Compound	Space group	Case	Method	Remark	Result
NiPdGe2	Pmn2_1	(100) surface plane, t_film = 7.0 Å	PBE	-	vacuum work function 4.50 eV
yttrium orthoaluminate (YAlO3)	R-3c	(11-20) surface plane, t_film = 7.9 Å	PBE	-	electron affinity χ 2.49 eV
FeAgAs	P4/nmm	-	SevenNet-l3i5 (machine-learned potential)	doubtful: it relaxed to a cell whose proportions differ from the given one's by over 8%	E_form -0.01 eV per atom
ordered InP0.5As0.5	I-42d	neutral P-on-As antisite defect, vs. pure elements, 32 atoms/cell	PET-MAD-S 1.6 (machine-learned potential)	-	energy of formation 0.04 eV